Simulation summary

When one impact of a neutral 50 eV Ar atom on hydroxylated monoclinic HfO2(-111), with 2.3 terminal OH, 2.3 bridging OH and 2.3 H2O per nm² (θ = 0° from the surface normal, impact parameter b = 1.16 Å (H, height 0.2 Å) and 1.18 Å (O, depth 0.3 Å), T<sub>slab</sub> = 0 K, depth = 0 at the topmost host atom, negative above) is calculated with r2SCAN molecular dynamics (remark: the total energy wasn't well conserved; one trajectory, not a mean), the projectile's kinetic energy 0.8 fs into the simulation is 50.02 eV, the projectile's kinetic energy 5 fs into the simulation is 49.91 eV, the projectile's kinetic energy 9.2 fs into the simulation is 48.87 eV, the projectile's kinetic energy 13.4 fs into the simulation is 44.26 eV, the projectile's kinetic energy 17.8 fs into the simulation is 37.08 eV and the projectile's kinetic energy 22.7 fs into the simulation is 34.27 eV.